Calculated properties

At the RPBE level, an O vacancy adjacent to the Si(001)/SiO₂ interface in model 3 (5.7 Å into the amorphous SiO2 from interface 1, total charge 0, reaction: Si-Si + NH3 → Si-NH2 + H-Si) (remark: one path at one site in one model; an end point may not be fully relaxed; may include a change elsewhere in the stack; more than one step, with one saddle converged; not checked against measurements) shows a saddle-point energy relative to the neutral site and NH₃ at infinite separation of 1.87 eV.